First-principles data

Crystal, Symmetry, Method, Result
NiAs-type IrSb, -, r²SCAN, magnetic moment 0.00 Bohr magnetons per atom
Po5Te4I, C2/m, r2SCAN+rVV10, theoretical density 7.72 g/cm^3; formation energy ΔEcp relative to the most competing phases 23 meV atom⁻¹; crystal binding energy relative to isolated atoms 2.39 eV atom⁻¹; total density of states (TDOS) at EF 0.28 per eV per atom
FeTi6SbO16, "C2/m, No. 12", derived from displacements and Berry phases for the dielectric response (r2SCAN+U), lowest IR-active phonon frequency 71 cm-1
Cs2MnSnO4, Pca21, r2SCAN+U, magnetic moment 0.00 Bohr magnetons per atom